Calculated properties

formula	space group	system	theory	length of the most stretched Si–N bond at 24.5% shear strain [Å]
disilicon dinitride oxide	No. 36	sinoite structure, axes c < b < a, in shear on (001) along [010], other stresses relaxed	r²SCAN	1.773